First-principles data

PET-MAD-S 1.6 (machine-learned potential) gives YAgOS (space group I-4m2) (at 4 GPa) a lowest optical phonon at the zone centre (negative if imaginary) of -234.0 cm⁻¹. PET-OMat-S+D3(BJ) (machine-learned potential) gives monoclinic ordered InSe<sub>0.625</sub>S<sub>0.375</sub> (space group Cm) a lowest optical phonon at the zone centre (negative if imaginary) of 18.53 cm⁻¹. PET-OMat-S (machine-learned potential) predicts that cubic intermetallic Co<sub>3</sub>Mn (space group Pm-3m) has a lowest optical phonon at the zone centre (negative if imaginary) of 223.5 cm⁻¹. PET-OMat-S (machine-learned potential) gives MgHg4S4Se (space group R3m) a lowest optical phonon at the zone centre (negative if imaginary) of 20.42 cm⁻¹. SevenNet-l3i5 (machine-learned potential) predicts that orthorhombic WMoMnB<sub>2</sub> (tungsten molybdenum manganese boride) (space group Cmmm) has a lowest optical phonon at the zone centre (negative if imaginary) of 109.2 cm⁻¹. MACE-MPA-0 (machine-learned potential) gives cubic intermetallic FePdAgIn (space group F-43m) a lowest optical phonon at the zone centre (negative if imaginary) of 102.4 cm⁻¹. RPBE gives zinc-blende ZnO (+2% biaxial strain in the (111) plane, other dimensions held) a lowest optical phonon at the zone centre (negative if imaginary) of 311.1 cm⁻¹. DFT (PBE) gives ScPb2NbO6 (space group Pmm2) a lowest optical phonon at the zone centre (negative if imaginary) of -81.72 cm⁻¹. PET-OMat-S (machine-learned potential) gives V4Pd2AlBi (space group Cm) a lowest optical phonon at the zone centre (negative if imaginary) of 78.09 cm⁻¹. rev-vdW-DF2 predicts that GeTiO3 (space group R-3) has a lowest optical phonon at the zone centre (negative if imaginary) of 105.4 cm⁻¹. DFT (PBEsol) gives trigonal Rb<sub>2</sub>PtC<sub>2</sub> (rubidium platinum carbide) (space group P-3m1) (on the lattice of Cs2PtC2) a lowest optical phonon at the zone centre (negative if imaginary) of 30.96 cm⁻¹. DFT (PBEsol) gives WO3 (space group Pm-3m) a lowest optical phonon at the zone centre (negative if imaginary) of -278.7 cm⁻¹. PET-OMat-S+D3(BJ) (machine-learned potential) predicts that monoclinic SnPtS<sub>4</sub> (tin platinum sulfide) (space group P2/m) (+1% biaxial strain in the (100) plane) has a lowest optical phonon at the zone centre (negative if imaginary) of 105.9 cm⁻¹. DFT (PBEsol) gives InGaAl2Sb4 (space group P3m1) (-1% biaxial strain parallel to (0001)) a lowest optical phonon at the zone centre (negative if imaginary) of 18.42 cm⁻¹. PET-OMat-S (machine-learned potential) gives rhombohedral ordered PtGe<sub>0.25</sub>Si<sub>0.75</sub> (space group R3m) a lowest optical phonon at the zone centre (negative if imaginary) of -55.81 cm⁻¹. DFT (PBEsol) gives NiAs-type TiAs a lowest optical phonon at the zone centre (negative if imaginary) of 190.3 cm⁻¹. DFT (PBEsol) predicts that a sheet of C (+1% uniaxial strain in its plane, at right angles to a shortest lattice vector) has a lowest optical phonon at the zone centre (negative if imaginary) of 875.2 cm⁻¹. AM05 predicts that Cu3Au-type TiPt<sub>3</sub> (+2.4% biaxial strain in the (001) plane) has a lowest optical phonon at the zone centre (negative if imaginary) of 92.42 cm⁻¹. PET-OMat-S (machine-learned potential) gives W2AlN (space group P63/mmc) a lowest optical phonon at the zone centre (negative if imaginary) of 42.45 cm⁻¹. GFN1-xTB (tight binding) gives hexagonal-diamond Ge (+2.4% biaxial strain in the (10-10) plane) a lowest optical phonon at the zone centre (negative if imaginary) of 52.39 cm⁻¹. PET-OMat-S+D3(BJ) (machine-learned potential) predicts that tetragonal ordered Zn<sub>0.5</sub>Hg<sub>0.5</sub>Cl<sub>2</sub> (space group P-4m2) has a lowest optical phonon at the zone centre (negative if imaginary) of -42.05 cm⁻¹. rVV10 gives α-As<sub>2</sub>Te<sub>3</sub> a lowest optical phonon at the zone centre (negative if imaginary) of 38.27 cm⁻¹. rVV10 predicts that trigonal CrS<sub>2</sub> (chromium sulfide) (space group P-3m1) has a lowest optical phonon at the zone centre (negative if imaginary) of 176.8 cm⁻¹. PBE+D3(BJ) gives monoclinic NbSe<sub>2</sub>Br<sub>2</sub> (space group C2/m) (+3.6% biaxial strain in the (001) plane) a lowest optical phonon at the zone centre (negative if imaginary) of 50.56 cm⁻¹.